Formula	System	Functional	Remark	Result
freestanding (101)-oriented HfO2 thin film 8 cation layers thick, cut from the ferroelectric orthorhombic Pca2_1 phase	polar axis: c, cell area: 36 Å², adsorbed H2O: 1 per face, H⁺ moved from positive to negative face: 1	PBEsol on r²SCAN+rVV10 geometries	not checked against measurements	surface energy (mean of both faces, relative to the crystal and free H2O at 0 K) 0.9 J/m²; energy relative to the bulk monoclinic (P21/c) phase and free H2O at 0 K 304.9 meV per cation; energy of the crystal that it was cut from relative to the bulk monoclinic (P21/c) phase 60.0 meV per cation; energy change from the bare film (per cell, taking up H2O, negative if favorable) -5.031 eV
unsupported 8-cation-layer ZrO2 (001) slab cleaved from the tetragonal P42/nmc phase	Miller indices referred to a 3.6 × 3.6 × 5.2 Å cell, 2 H2O adsorbed per 26 Å² surface cell on each side	HSE06 on r²SCAN+rVV10 geometries	the same calculation in r2SCAN+rVV10 missed its lab check; it may have no barrier to the lower form; only metastable	surface energy (mean of both faces, relative to the crystal and free H2O at 0 K) 0.3 J/m²; energy change from the bare film (per H2O taken up, negative if favorable) -0.807 eV